Simulation summary

Formula, System, Theory, Remark, Isotropic part of the ⁷⁵As hyperfine interaction [MHz], Axial hyperfine interaction parameter b for ⁷⁵As (where A∥ = a + 2b) [MHz]
zinc-blende GaAs, "(S_As + v_Ga) complex, charge 0, spin 1, about Cs symmetry, nucleus: As with 3 Ga at 2.44 to 2.46 Å, with the most spin, mean of 2 alike", r2SCAN on HSE06 geometries, the ground state is unsure; the isotropic part lacks core polarization; in a test radical the isotropic part was over 25% off the all-electron value, 178, 64.0